DFT results

When a free pair of neutral fluorine and tungsten atoms (lowest state found, referenced to the free atoms) is calculated with scalar-relativistic PBE0 (remark: not checked against measurements), the interaction energy (0.2 Å apart) is 10379.8 eV, the interaction energy (0.25 Å apart) is 6367.9 eV, the interaction energy (0.3 Å apart) is 4113.0 eV, the interaction energy (0.35 Å apart) is 2729.8 eV, the interaction energy (0.4 Å apart) is 1877.0 eV and the interaction energy (0.45 Å apart) is 1332.5 eV.